Calculated properties

compound; case; functional; remark; result
6-atom gold cluster supported on β-Si3N4(10-10) bearing 4.5 NH2 and 4.5 NH per square nanometre; lowest in energy among the heaped or upright isomers; r2SCAN+rVV10; -; "r_min(Au-Au) within the cluster 2.52 angstrom; shortest interatomic distance to N in the surface 2.12 angstrom; sum of the Bader charges of the cluster atoms -0.51 e; net Hirshfeld spin moment of the cluster 0.0 Bohr magnetons; metal–support adhesion energy of the whole cluster, with the free cluster held in its adsorbed shape (positive if bound) 5.87 eV"
Au_5 cluster on a 1T-SnS2 monolayer; most favorable lying-down configuration; r2SCAN+rVV10; the flat form isn't level; "r_min(Au-Au) within the cluster 2.64 angstrom; shortest interatomic distance to S in the surface 2.33 angstrom; sum of the Bader charges of the cluster atoms 0.27 e; net Hirshfeld spin moment of the cluster 0.0 Bohr magnetons; metal–support adhesion energy of the whole cluster, with the free cluster held in its adsorbed shape (positive if bound) 3.06 eV"